| Crystal | Space group | Case | Method | Remark | Result |
|---|---|---|---|---|---|
| HfAg | P4/nmm | - | hybrid DFT (HSE06) | - | density of states within about 0.4 eV of the Fermi level 0.427 states/eV per atom |
| RbLiS | P-6m2 | on the lattice of RbLiSe | revPBE0 | - | calculated smallest direct gap 4.082 eV |
| MgCuO2 | Cmme | +1.5% uniaxial strain along [010] | SevenNet-0 (machine-learned potential) | - | energy relative to the unstrained cell 1.125 meV/atom; uniaxial stress, positive in tension 2.382 GPa |
| Hg5S2Se3 | I-4m2 | - | HISS | - | calculated smallest direct gap 0.335 eV |
| GdNi4Sn | Cmmm | - | DFT (PBEsol) | - | bulk modulus 148 GPa |
| ZnSiN2 | I-42d | at 4.5 GPa | TASK | - | calculated smallest direct gap 4.538 eV |
| In₄GaAl₃As₈ | I4̄m2 | - | DFT (r2SCAN) | - | calculated band gap 0.86 eV |
| LaTi₂InC | P4/mmm | in the unit cell of LaTi₂AlC | DFT (PBEsol) | - | magnetic moment 0.09 μB per atom |
| RbK2H2F | I4/mmm | +1.5% biaxial strain in the (001) plane, other dimensions held | LAK | - | energy relative to the unstrained cell 1.302 meV/atom; mean in-plane stress, positive in tension 0.822 GPa |
| ZrSnTe₄ | I4̄ | - | PET-OMAD-S (machine-learned potential) | - | elastic constant C44 9.15 GPa; Poisson's ratio (Hill average) 0.250; longitudinal speed of sound in a polycrystal 1.975 km/s; transverse speed of sound in a polycrystal 1.140 km/s; elastic Debye temperature 114.6 K |
| Nb2Mo2CN3 | P3m1 | - | r2SCAN+SOC | - | formation energy -0.73 eV per atom |
| B2 CoGa | - | +1% [001] uniaxial strain | LAK | doubtful: the average over energy may be far from the value at the Fermi level itself, and can even change the other way | density of states within about 0.2 eV of the Fermi level 0.585 states/eV per atom; mean Fermi velocity 2.438 10⁵ m/s |
| 1T-titanium ditelluride | P3̄m1 | +1.5% [11̄00] uniaxial strain | r2SCAN+D3(BJ) | - | density of states within about 0.2 eV of the Fermi level 0.430 states/eV per atom; mean Fermi velocity 3.889 10⁵ m/s; energy relative to the unstrained cell 1.223 meV/atom; uniaxial stress, positive in tension 1.067 GPa |
| PdAu4Sn | P-1 | - | HSEsol | - | calculated band gap 0.00 eV |
| Mn₂CoZn | P4mm | at p = 2.5 GPa | PBEsol+SOC | - | calculated band gap 0.00 eV |
| Ag₃As₁₁ | Cm | (001) biaxial strain, ε = +2% | DFT (r2SCAN) | - | volume 25.6 Å³ per atom |